HSE06 on r²SCAN geometries gives La_i at the Lomer dislocation in Si [No. 227] (Burgers vector 1/2⟨110⟩, line along ⟨110⟩, glide plane (001), core structure: 5/7 ring, one defect per 15.4 Å of line) (remark: the same calculation in r2SCAN missed its lab check; the clean core has a lower form, which was corrected for; the crystal between the cell's cores is strongly sheared) a defect–dislocation interaction energy, attraction counted as positive, Fermi energy 0.23 eV above the valence band edge of 3.99 eV and a defect–dislocation interaction energy, attraction counted as positive, Fermi energy 0.93 eV above the valence band edge of 4.03 eV.